| Crystal | Symmetry | Case | Theory | Remark | Result |
|---|---|---|---|---|---|
| P2TeO8 | #58 | starting from the P21/c structure | DFT (LDA) | doubtful: it includes the strain energy of another functional's geometry | energy relative to the Pnnm structure -0.07 meV/atom |
| PtPdAu2 | #10 | +1.5% strain applied along the [100] axis | DFT-PBEsol | doubtful: the average over energy may be far from the value at the Fermi level itself, and can even change the other way | density of states within about 0.4 eV of the Fermi level 0.656 states/eV per atom |
| AlSn2N | P63/mmc | - | PET-OMAD-S (machine-learned potential) | - | bulk modulus 66 GPa |
| InGa3Se3S | #156 | - | GW (G₀W₀@PBE) | - | theoretical band gap 1.51 eV |